Calculated properties

Within r²SCAN with HSE06 band edges, interstitial As (As_i) in monoclinic HfO2 (P2_1/c, No. 14) (remark: a lower state may be missing; the host's gap may be too narrow) is found to have a transition level above valence band (+1/-1) of 4.11 eV, a transition level below conduction band (+1/-1) of 1.58 eV, a transition level above valence band (-1/-3) of 4.31 eV and a transition level below conduction band (-1/-3) of 1.37 eV.

The reaction SiMe3(NMe2) → SiMe3* + NMe2* (dissociative adsorption) on unpassivated Cu(111) surface (in-plane supercell area 0.88 nm²) was studied in RPBE//r²SCAN+rVV10 (remark: r2SCAN+rVV10 missed its lab check on barriers), where its activation barrier (from the adsorbed state) equals 2.22 eV, its transition-state energy (relative to the separated reactants) equals 2.98 eV, its reverse barrier equals 1.25 eV and its overall barrier (largest rise from any state to a later one) equals 2.98 eV.

A Ga atom (bonded to 4 O; 3.53 Å from the defect) at an O vacancy holding one H (charge -1; as H on metal; the missing O was bonded to 1 In and 3 Zn; nearest metals Ga at 1.5 Å, In at 1.8 Å, Zn at 2.5 Å, Zn at 2.6 Å and Zn at 3.3 Å) in amorphous indium gallium zinc oxide with an atomic ratio of In:Ga:Zn = 1:1:4 was studied in r2SCAN (remark: not checked against measurements; a learned potential made the glass; metals trap two of the electrons, and in HSE06 such forms are almost never as stable as charge +1; without the cell's charged background, about 0.2 eV higher per unit of positive charge; with the core hole its sign may differ), where its initial-state Ga 1s binding-energy shift (relative to its element's mean in the defect-free film) equals 0.05 eV and its initial-state Ga 1s binding-energy shift (relative to the same atom without the defect) equals -0.03 eV.

Within r²SCAN ΔSCF on r²SCAN+rVV10 geometries, an F atom (in C2HF3O2; bonded to C; one of 3 alike) of reacted CF3COOH (inserted into a surface Si-Si bond) on Si(100)-(2×1):Cl with Cl–Si–Si–Cl dimers (at a coverage of 0.85/nm²) (remark: not checked against measurements; other products may be lower) is found to have a core-level F 1s binding-energy shift (relative to F bonded to C in gaseous CF3COOH) of -1.44 eV, an initial-state part of the F 1s shift (relative to F bonded to C in gaseous CF3COOH) of 0.28 eV and a final-state (screening) part of the F 1s shift (relative to F bonded to C in gaseous CF3COOH) of -1.72 eV.

Within DD-PBE0, amorphous InGaZnO4 containing an O_i defect (at a site where it rests at charge 0 as a peroxide ion, with O bonded to In at 2.24 Å, In at 2.25 Å, In at 2.30 Å, and O bonded to Ga at 2.09 Å, Ga at 2.32 Å, Fermi level at the conduction band minimum, against ½O2) (remark: a learned potential made the glass; not checked against measurements, and a related check on crystals missed; a single hole may be bound too weakly; one site in one model) is found to have a formation energy (charge -1) of -0.25 eV.

subsurface hydrogen occupying an interstitial position in Pt(111) (H: 2.1 at./nm², strongest-binding site 2.15–4.3 Å deep) was studied in BEEF-vdW on rescaled rev-vdW-DF2 geometries (remark: the same calculation in rev-vdW-DF2 missed its lab check on pure metals), where its absorption energy (H taken from gaseous ½ H2, negative if exothermic) equals 0.73 eV and its energy relative to H on the surface equals 1.04 eV.

Se on N's site in wurtzite AlN (P63mc) (charge -1, no free-carrier scattering, 1e20 defects/cm³, averaged over directions) was studied in HSE06 (partly with r²SCAN force constants) + T-matrix and Boltzmann transport (remark: the same calculation in r2SCAN missed its lab check on dopants that give free carriers; the defect's scattering is probably a little low), where its lattice thermal conductivity at 300 K (with only the defect's force-constant change) equals 170 W/(m K).

Within r²SCAN+rVV10//rev-vdW-DF2, the reaction Ir(EtCp)(cod)* → Ir(EtCp)* + cod* on Al/Ir-terminated IrAl(110) (cod: 1,5-cyclooctadiene) (remark: the same calculation in rev-vdW-DF2 missed its lab check; the path may rise further; only an estimate, as no saddle converged) is found to have an activation barrier from the adsorbed reactant of 1.06 eV and an energy of the transition state relative to the gas-phase reactant of -0.09 eV.

Within CCSD(T)//PBE0-D3(BJ), the gas-phase reaction Ag(acac) + H2O → Ag(OH) + Hacac (acac: acetylacetonato) (remark: not checked against measurements) is found to have a reaction enthalpy at 298 K of 93.7 kJ/mol.

the second intermediate in the aqueous cleavage of the Si-O bond of SiF3-OSi(OH)3 (a cluster model of SiO2) by water (helped by H2SO4) (3 further explicit waters, etchant at 1 mol/L, its parts already together, associative path; at this point: adduct) was studied in ωB97M-V/SMD//B3LYP-D4, where its Si-O Wiberg bond order (bond to the leaving group) equals 0.67, its intrinsic atomic orbital charge on the central Si equals 2.01 e and its intrinsic atomic orbital charge on the leaving O equals -1.02 e.

A suspended (100)-oriented film, 0.77 nm in thickness, of cubic Ir (Fm-3m, No. 225) (4 layers of atoms, upper face decorated with ordered fluorine adatoms at an areal density of 6.7 nm⁻²) was studied in PBEsol on rescaled r²SCAN geometries (remark: this method missed its lab check on elements' work functions), where its work function (mean of the top and bottom faces) equals 5.93 eV.

An O atom (bonded to Mo, and to Ge of the surface) of intact adsorbed MoO2Cl2 on bare Ge(100), with buckled dimers (p(2×2)) (coverage 0.78 per nm²) was studied in r²SCAN ΔSCF on r²SCAN+rVV10 geometries (remark: its lab check passed, but had no case like this; less sure, as electrons probably drifted into a level that the hole pulls down), where its core-level O 1s binding energy (from the vacuum level of the adsorbate-free surface, calibrated to one measured line) equals 535.60 eV.

Within HISS, interstitial N (N_i) in β-Ga2O3 (C2/m, No. 12) (spin state with total moment 0 μB for defect charge +3 and 1 μB for defect charge +2, metastable form of the defect at charge +3) (remark: the same atoms are lower as another defect; such values missed their lab check) is found to have a vertical emission energy if radiative (electron capture at charge +3) of 1.91 eV and a vertical photoionization energy (electron release from charge +2) of 5.38 eV.

Within r²SCAN+rVV10, a free-standing Hf0.5Zr0.5O2 slab (parent phase: polar orthorhombic Pca21, orientation: (011), cation layers: 8) (spontaneous polarization along c, Hf/Zr/Hf/Zr plane sequence, top and bottom surfaces each with 3 H2O added per 37 Å²) (remark: not checked against measurements; includes the effect of the field from its faces' net charge) is found to have an excess stress per face along the cell's 5.25 Å edge (positive if tensile) of -1.46 N/m, an excess stress per face perpendicular to the cell's 5.25 Å edge (positive if tensile) of -1.92 N/m and a magnitude of the shear excess stress per face along the cell's 5.25 Å edge of 0.18 N/m.

Within rev-vdW-DF2, an adlayer of RuCp on Ru(0001) (slab cell with a surface area of 1.59 nm²) is found to have a work function (2.5 per nm²) of 3.96 eV, a mean Bader charge per adsorbate (2.5 per nm²) of 0.02 e, a work function (3.1 per nm²) of 3.79 eV, a mean Bader charge per adsorbate (3.1 per nm²) of 0.00 e, a work function (3.8 per nm²) of 3.66 eV and a mean Bader charge per adsorbate (3.8 per nm²) of -0.02 e.

B2H6 adsorbed on bare RuAl(110) (coverage 1.00 per nm², intact) was studied in rev-vdW-DF2 (remark: the same calculation in r2SCAN+rVV10 missed its lab check; at best metastable, as a reacted form is lower in r2SCAN+rVV10), where its adsorption energy (negative if bound) equals -0.58 eV.